[RPBE] PtAu in No. 123: Drude plasma energy (mean over directions) = 6.962 eV, Drude plasma energy (in the basal plane) = 7.178 eV, Drude plasma energy (along c) = 6.509 eV, resistivity times mean free path, ρλ (mean over directions) = 7.798 10⁻¹⁶ Ω m², resistivity times mean free path, ρλ (in the basal plane) = 7.123 10⁻¹⁶ Ω m², resistivity times mean free path, ρλ (along c) = 9.621 10⁻¹⁶ Ω m²
[rSCAN] Pt in Fm-3m: Drude plasma energy (mean over directions) = 8.772 eV, resistivity times mean free path, ρλ (mean over directions) = 3.619 10⁻¹⁶ Ω m² [experimental value: plasma energy 5.15 eV (fcc, optical)]
[DFT-PBEsol] face-centered cubic palladium: Drude plasma energy (mean over directions) = 7.483 eV, resistivity times mean free path, ρλ (mean over directions) = 4.043 10⁻¹⁶ Ω m² [experimental value: plasma energy 5.5 eV]